Computed values

According to HSEsol, a (110)-oriented Mg4RhNi surface (space group #123) (4.4 Å film) has a D(E) averaged from about 0.2 eV below to about 0.2 eV above EF of 0.449 states/eV per atom.
At the DFT-r2SCAN level, a (110)-oriented Ca2MgAu surface (space group #123) (5.1 Å film) (remark: doubtful) shows a D(E) averaged from about 0.2 eV below to about 0.2 eV above EF of 0.885 states/eV per atom.
According to BEEF-vdW, a (11-20)-oriented slab of ZnSnSbBi (about 9 Å thick (on the ordered crystal's own axes)) has a D(E) averaged from about 0.2 eV below to about 0.2 eV above EF of 0.143 states/eV per atom.
According to DFT-r2SCAN, a (100)-oriented slab of NiAu2In (about 8 Å thick ({110} on the underlying tetragonal axes), with Ag for the outermost In) (remark: doubtful) has a D(E) averaged from about 0.2 eV below to about 0.2 eV above EF of 0.501 states/eV per atom.
According to DFT-PBEsol, a (0001)-oriented slab of Mg2Sc3Pd4 (about 9 Å thick (on the ordered crystal's own axes), with Zr for the outermost Sc) has a D(E) averaged from about 0.2 eV below to about 0.2 eV above EF of 0.938 states/eV per atom.
According to r²SCAN-L, Au3InAl (space group #11) has a D(E) averaged from about 0.2 eV below to about 0.2 eV above EF of 0.281 states/eV per atom.
According to DFT-PBEsol, a (001)-oriented Ti2Nb surface (space group #139) (17.5 Å film) has a D(E) averaged from about 0.2 eV below to about 0.2 eV above EF of 1.700 states/eV per atom.
According to DFT-HSE06, the (101) surface of ScHfAg4 (space group P4/mmm) (13.0 Å film) has a D(E) averaged from about 0.2 eV below to about 0.2 eV above EF of 0.575 states/eV per atom.
At the DFT-PBEsol level, MgYAuAg (space group F-43m) shows a D(E) averaged from about 0.2 eV below to about 0.2 eV above EF of 0.626 states/eV per atom, a Fermi-surface average of vF of 5.900 10⁵ m/s, a G_VRH of 20.85 GPa, a polycrystalline Young's modulus (Hill) of 57.82 GPa, a c11 of 109.4 GPa and a c12 of 72.88 GPa.
According to r²SCAN+D3(BJ)-ATM, YScAuAg (space group #216) has a D(E) averaged from about 0.2 eV below to about 0.2 eV above EF of 0.624 states/eV per atom and a Fermi-surface average of vF of 4.687 10⁵ m/s.
At the MS1 level, the (001) surface of SrPtGe (space group P213) (6.6 Å film) shows a D(E) averaged from about 0.2 eV below to about 0.2 eV above EF of 0.469 states/eV per atom.
According to DFT-PBEsol, a (100)-oriented VRh surface (space group #65) (8.6 Å film) has a D(E) averaged from about 0.2 eV below to about 0.2 eV above EF of 1.204 states/eV per atom.